DFT results

At the B3LYP-D4/C-PCM with 12 explicit outer waters level, [MoO2(C2O4)2]²⁻(aq) (octahedral, singlet, ligand bound by 4 carboxyl O; ligand, in any protonation state: oxalate) shows a d_av(Mo–O_carboxyl) of 2.120 Å, an average Mo–O(oxo) bond length of 1.700 Å, a number of hydrogen bonds donated to outer-sphere water molecules of 0.00 and a total number of HBs accepted from the outer solvating waters of 9.
According to B3LYP-D4/C-PCM with 12 explicit outer waters, the monoanion [MoO2(C3H2O4)(OH)(H2O)]⁻ in water solution (octahedral, singlet, ligand bound by 2 carboxyl O; ligand, in any protonation state: malonate) has a d_av(Mo–O_carboxyl) of 2.119 Å, an average Mo–O(oxo) bond length of 1.706 Å, a d_avg(Mo–OH) of 1.911 Å, a mean Mo–O(aqua) distance of 2.346 Å, a number of hydrogen bonds donated to outer-sphere water molecules of 3 and a total number of HBs accepted from the outer solvating waters of 7.